DFT results

compound  symmetry  system  theory  remark  result
Ba$_{8}$Cu$_{3}$Au$_{3}$Zn$_{2}$  P1  -  HSE06  -  density of states within about 0.4 eV of the Fermi level 0.630 states/eV per atom
C6H9GaF3NO  P21/c  -  SevenNet-l3i5+D3(BJ) (machine-learned potential)  -  energy of formation -0.7 eV per atom
Pb$_{2}$Cd$_{3}$SnS$_{6}$  P3m1  lattice fixed to that of Pb$_{2}$Cd$_{3}$SnSe$_{6}$  M11  doubtful: a control may not isolate what it is meant to, or may not be quite as described  onset of strong absorption (10 per μm) 6.061 eV; reflectance at 589 nm 16.68 %; refractive index at 589 nm 2.381; extinction coefficient at 589 nm 0.000; refractive index at 193 nm 3.704; extinction coefficient at 193 nm 0.737
ZrNbSi$_{2}$As$_{2}$  P4mm  -  PET-OMAD-S (machine-learned potential)  -  energy of formation -0.8 eV per atom
MnReIr$_{8}$  P4/m  magnetic ordering: UUD  AM05  -  largest spin moment on one atom 2.395 μB
Sc$_{5}$P$_{4}$S  I4/mmm  pressurized to 9 GPa  HISS  -  density of states within about 0.2 eV of the Fermi level 0.136 states/eV per atom
inverse Heusler Mn$_{2}$CoAl  -  sheared by +1.8% between the [110] and [001] axes  HSE06  doubtful  largest spin moment on one atom 3.727 μB
Mg4RuZn3  P4/mmm  -  r2SCAN  -  energy of formation -0.1 eV per atom
CoSnF6  I4/m  spins alternating (101) planes  HISS  -  largest spin moment on one atom 2.748 μB
NpCu$_{4}$Al$_{8}$  I4/mmm  (001) plane strained biaxially by +4.5%  HSE06  -  density of states within about 0.4 eV of the Fermi level 0.244 states/eV per atom; spin polarisation near the Fermi level -0.52 %
Ba2Na4Sn2SeS5Te2  Cm  -  PET-OMat-S+D3(BJ) (machine-learned potential)  -  energy of formation -1.2 eV per atom
Sr$_{3}$Al$_{3}$Ge$_{2}$NbO$_{14}$  P321  -  HSE06  -  theoretical smallest direct gap 5.676 eV